We ran B2GP-PLYP-D3(BJ)//ωB97X-D3(BJ) on the Zn(OH) + F⁺ + 2e⁻ channel in the electron ionization of gas-phase ZnF(OH) (remark: not checked against measurements) and found that its thermochemical threshold energy at 0 K is 22.59 eV. When the CHF₂ + Cl⁺ + 2e⁻ channel in the electron ionization of gas-phase CHF₂Cl is calculated with B2GP-PLYP-D3(BJ)//ωB97X-D3(BJ) (remark: this method's mean absolute error is over its lab check's limit), the thermochemical threshold energy at 0 K is 16.42 eV. When the gas-phase dissociative electron attachment e⁻ + Y(NH2)2 → Y(NH2) + NH2⁻ is calculated with PBE0-D3(BJ)//ωB97X-D3(BJ) (remark: not checked against measurements), the thermochemical threshold energy at 0 K is 3.22 eV. When the gas-phase dissociative electron attachment e⁻ + Rh(SiH3)(CO) → Rh(SiH3)⁻ + CO is calculated with CCSD(T)//ωB97X-D3(BJ) (remark: not checked against measurements; some of this molecule's thresholds have a large triples correction), the thermochemical threshold energy at 0 K is 0.69 eV. When the gas-phase dissociative electron attachment e⁻ + Si(NMe2)2(OMe) → Si(NMe2)(OMe) + NMe2⁻ is calculated with r²SCAN-D4//ωB97X-D3(BJ) (remark: not checked against measurements), the thermochemical threshold energy at 0 K is 1.51 eV. We ran r²SCAN-D4//ωB97X-D3(BJ) on the gas-phase dissociative electron attachment e⁻ + SbEt → Sb⁻ + C2H5 (remark: not checked against measurements) and found that its thermochemical threshold energy at 0 K is 0.72 eV. When the gas-phase dissociative ionization e⁻ + B(OEt)3 → B(OEt)2 + OEt⁺ (rearranged) + 2 e⁻ is calculated with B2GP-PLYP-D3(BJ)//ωB97X-D3(BJ) (remark: not checked against measurements), the thermochemical threshold energy at 0 K is 12.03 eV. When the gas-phase dissociative ionization e⁻ + IrCp(C2Me2) → Ir(C2Me2)⁺ + Cp + 2 e⁻ (C2Me2: 2-butyne) is calculated with ωB97M-V//ωB97X-D3(BJ) (remark: not checked against measurements; a ground state's spin is unsure), the thermochemical threshold energy at 0 K is 11.81 eV. When the gas-phase ion-pair formation e⁻ + SF2Br → SFBr⁺ + F⁻ + e⁻ is calculated with CCSD(T)//ωB97X-D3(BJ) (remark: not checked against measurements), the thermochemical threshold energy at 0 K is 8.15 eV. When the gas-phase dissociative ionization e⁻ + MgHEt → MgH⁺ + C2H5 + 2 e⁻ is calculated with PBE0-D3(BJ)//ωB97X-D3(BJ) (remark: not checked against measurements), the thermochemical threshold energy at 0 K is 9.29 eV. When the gas-phase ion-pair formation e⁻ + RhCp(CO)(PF3) → RhCp(CO)⁺ + PF3⁻ + e⁻ is calculated with B2GP-PLYP-D3(BJ)//ωB97X-D3(BJ) (remark: not checked against measurements), the thermochemical threshold energy at 0 K is 9.87 eV. We ran PBE0-D3(BJ)//ωB97X-D3(BJ) on the gas-phase dissociative ionization e⁻ + WCp(NO) → WCp⁺ + NO + 2 e⁻ (remark: not checked against measurements; a ground state's spin is unsure) and found that its thermochemical threshold energy at 0 K is 10.15 eV. We ran r²SCAN-D4//ωB97X-D3(BJ) on the gas-phase dissociative ionization e⁻ + Rh(OAc) → Rh + OAc⁺ (rearranged) + 2 e⁻ (remark: not checked against measurements; a ground state's spin is unsure; an atom's spin-orbit lowering may be too small) and found that its thermochemical threshold energy at 0 K is 11.36 eV. When the gas-phase dissociative electron attachment e⁻ + Me2SO → CH3SO⁻ + CH3 (parent molecule: dimethyl sulfoxide) is calculated with PBE0-D3(BJ)//ωB97X-D3(BJ) (remark: not checked against measurements), the thermochemical threshold energy at 0 K is 1.31 eV. We ran r²SCAN-D4//ωB97X-D3(BJ) on the gas-phase dissociative electron attachment e⁻ + GaMe(OH2) → Ga(OH2)⁻ (as loosely held pieces) + CH3 (remark: not checked against measurements) and found that its thermochemical threshold energy at 0 K is 1.91 eV. We ran PBE0-D3(BJ)//ωB97X-D3(BJ) on the gas-phase dissociative ionization e⁻ + RuMeCl2 → RuMeCl⁺ + Cl + 2 e⁻ (remark: not checked against measurements) and found that its thermochemical threshold energy at 0 K is 11.78 eV.